Calculated properties

Task: estimate the DFT-r2SCAN result for CaYAgGe (F-43m).
Answer: volume-specific absorption cross-section σ_abs/V of a small sphere in H₂O (400–700 nm) 15 μm²/μm³ and volume-specific absorption cross-section σ_abs/V of a small sphere in H₂O (700–1350 nm) 6.8 μm²/μm³

Q: What does DFT-r2SCAN give for RbMo₃Se₃ (P6₃/m)?
A: The volume-specific absorption cross-section σ_abs/V of a small sphere in H₂O (400–700 nm) is 5.6 μm²/μm³ and the volume-specific absorption cross-section σ_abs/V of a small sphere in H₂O (700–1350 nm) is 0.99 μm²/μm³.

Task: estimate the DFT-r2SCAN result for Y2NiP (Amm2).
Answer: volume-specific absorption cross-section σ_abs/V of a small sphere in H₂O (400–700 nm) 19 μm²/μm³ and volume-specific absorption cross-section σ_abs/V of a small sphere in H₂O (700–1350 nm) 6.1 μm²/μm³

Task: estimate the DFT-r2SCAN result for CaAlSi₂ (P-3m1).
Answer: volume-specific absorption cross-section σ_abs/V of a small sphere in H₂O (400–700 nm) 6.5 μm²/μm³ and volume-specific absorption cross-section σ_abs/V of a small sphere in H₂O (700–1350 nm) 3.5 μm²/μm³

Task: estimate the DFT-r2SCAN result for Ti10RhSb5 (I422).
Answer: volume-specific absorption cross-section σ_abs/V of a small sphere in H₂O (400–700 nm) 16 μm²/μm³ and volume-specific absorption cross-section σ_abs/V of a small sphere in H₂O (700–1350 nm) 5.8 μm²/μm³

Task: estimate the DFT-r2SCAN result for Mg₂Pt₉Cu (P4/mmm).
Answer: volume-specific absorption cross-section σ_abs/V of a small sphere in H₂O (400–700 nm) 15 μm²/μm³ and volume-specific absorption cross-section σ_abs/V of a small sphere in H₂O (700–1350 nm) 3.0 μm²/μm³

Task: estimate the DFT-r2SCAN result for ZrPt₅Ga (P4/mmm).
Answer: volume-specific absorption cross-section σ_abs/V of a small sphere in H₂O (400–700 nm) 7.0 μm²/μm³ and volume-specific absorption cross-section σ_abs/V of a small sphere in H₂O (700–1350 nm) 2.9 μm²/μm³

Q: What does DFT-r2SCAN give for Mg₂ZrIn₃ (Cmmm)?
A: The volume-specific absorption cross-section σ_abs/V of a small sphere in H₂O (400–700 nm) is 9.9 μm²/μm³ and the volume-specific absorption cross-section σ_abs/V of a small sphere in H₂O (700–1350 nm) is 3.4 μm²/μm³.

Q: What does DFT-r2SCAN give for CaMgZn₂Ga₂ (P-3m1)?
A: The volume-specific absorption cross-section σ_abs/V of a small sphere in H₂O (400–700 nm) is 12 μm²/μm³ and the volume-specific absorption cross-section σ_abs/V of a small sphere in H₂O (700–1350 nm) is 5.6 μm²/μm³.

Q: What does DFT-r2SCAN give for VNi₆Zn (P4/mmm)?
A: The volume-specific absorption cross-section σ_abs/V of a small sphere in H₂O (400–700 nm) is 10 μm²/μm³ and the volume-specific absorption cross-section σ_abs/V of a small sphere in H₂O (700–1350 nm) is 2.1 μm²/μm³.

Task: estimate the DFT-r2SCAN result for LaGaSi (Pmma).
Answer: volume-specific absorption cross-section σ_abs/V of a small sphere in H₂O (400–700 nm) 16 μm²/μm³ and volume-specific absorption cross-section σ_abs/V of a small sphere in H₂O (700–1350 nm) 4.7 μm²/μm³

Q: What does DFT-r2SCAN give for LaSc5Ag4 (P4/mmm)?
A: The volume-specific absorption cross-section σ_abs/V of a small sphere in H₂O (400–700 nm) is 27 μm²/μm³ and the volume-specific absorption cross-section σ_abs/V of a small sphere in H₂O (700–1350 nm) is 7.2 μm²/μm³.